First-principles data

crystal & space group & case & theory & remark & K (= Z*$_w$·ρ, j ∥ jump direction, negative along the electron flow) [micro-ohm cm] \\
\hline
hexagonal Ru & No. 194 & hop of a single Ga impurity into an adjacent Ru vacancy, 2.7 Å jump with fractional vector 1, 1, 0 & RPBE + a wind-force scattering model & the same calculation in r2SCAN missed its lab check; its sign is often wrong in transition metals & 64 \\
orthorhombic Rh$_2$Si & No. 62 & jump of one matrix rhodium atom into an adjacent vacant rhodium site, 2.81 Å jump with fractional vector 0.32, -0.5, 0.14, from the 4c Rh site whose nearest neighbor is Si at 2.39 Å to an equivalent one & PBEsol + a wind-force scattering model & the same calculation in r2SCAN missed its lab check; its sign is often wrong in transition metals & -176 \\
orthorhombic Ru$_2$Si & No. 62 & jump of one matrix ruthenium atom into an adjacent vacant ruthenium site, 2.75 Å jump with fractional vector -0.35, 0, 0.28, from the 4c Ru site whose nearest neighbor is Si at 2.45 Å to the 4c Ru site whose nearest neighbor is Si at 2.44 Å & LAK + a wind-force scattering model & the same calculation in r2SCAN missed its lab check; may depend on the cell's size; its sign is often wrong in transition metals & -110 \\
tetragonal Al$_3$Ti & No. 139 & jump of one matrix titanium atom into an adjacent vacant titanium site, 3.83 Å jump with fractional vector 0, -1, 0, D022 structure & PBEsol + a wind-force scattering model & the same calculation in r2SCAN missed its lab check; another atom leaves its site on the way; its sign is often wrong in transition metals & -693 \\
cubic Al$_2$La & No. 227 & jump of one matrix aluminum atom into an adjacent vacant aluminum site, 2.88 Å jump with fractional vector 0, 0.25, 0.25 & PBEsol + a wind-force scattering model & the same calculation in r2SCAN missed its lab check; may not be converged; its sign is often wrong in transition metals & -80 \\
orthorhombic ZrSi & No. 63 & jump of one matrix zirconium atom into an adjacent vacant zirconium site, 3.38 Å jump with fractional vector -0.5, -0.21, -0.5 & PBEsol + a wind-force scattering model & the same calculation in r2SCAN missed its lab check; its sign is often wrong in transition metals & 168 \\
Mo3Si & Pm-3n & jump of one host Mo atom into a neighboring Mo vacancy, 2.44 Å jump with fractional vector 0, 0, 0.5 & LAK + a wind-force scattering model & the same calculation in r2SCAN missed its lab check; the calculated sign isn't robust; its sign is often wrong in transition metals & 11 \\
cubic W & No. 229 & hop of a single Pt impurity into an adjacent W vacancy, 2.74 Å jump with fractional vector 0.5, 0.5, 0.5 & RPBE + a wind-force scattering model & the same calculation in r2SCAN missed its lab check; its sign is often wrong in transition metals & -301 \\
Ag & Fm-3m & jump of one solute Al atom into a neighboring Ag vacancy, 2.9 Å jump with fractional vector 0, 0.5, 0.5 & PBEsol + a wind-force scattering model & the same calculation in r2SCAN missed its lab check & -224 \\
Ru2Al3 & I4/mmm & jump of one host Ru atom into a neighboring Ru vacancy, 3.08 Å jump with fractional vector 0, -1, 0 & r²SCAN + a wind-force scattering model & this method missed its lab check; its sign is often wrong in transition metals & -554 \\
Al & Fm-3m & jump of one solute Ru atom into a neighboring Al vacancy, 2.83 Å jump with fractional vector 0, 0.5, 0.5 & RPBE + a wind-force scattering model & the same calculation in r2SCAN missed its lab check & -923 \\
cubic Nb & No. 229 & hop of a single Sn impurity into an adjacent Nb vacancy, 2.86 Å jump with fractional vector 0.5, 0.5, 0.5 & PBEsol + a wind-force scattering model & the same calculation in r2SCAN missed its lab check; its sign is often wrong in transition metals & 84 \\
Ta2Si & I4/mcm & jump of one host Ta atom into a neighboring Ta vacancy, 3.26 Å jump with fractional vector 0.5, 0.17, 0 & PBEsol + a wind-force scattering model & the same calculation in r2SCAN missed its lab check; its sign is often wrong in transition metals & -97 \\
cubic Mo & No. 229 & hop of a single Zn impurity into an adjacent Mo vacancy, 2.73 Å jump with fractional vector 0.5, 0.5, 0.5 & PBEsol + a wind-force scattering model & the same calculation in r2SCAN missed its lab check; the calculated sign isn't robust; its sign is often wrong in transition metals & 11 \\
trigonal Cu$_2$Al$_3$ & No. 164 & jump of one matrix aluminum atom into an adjacent vacant aluminum site, 2.8 Å jump with fractional vector 0.33, 0.67, 0.3, from the 2d Al site to an equivalent one & LAK + a wind-force scattering model & the same calculation in r2SCAN missed its lab check & -74 \\
cubic Cu & No. 225 & hop of a single Zr impurity into an adjacent Cu vacancy, 2.53 Å jump with fractional vector 0, 0.5, 0.5 & PBEsol + a wind-force scattering model & the same calculation in r2SCAN missed its lab check; may depend on the cell's size & -240 \\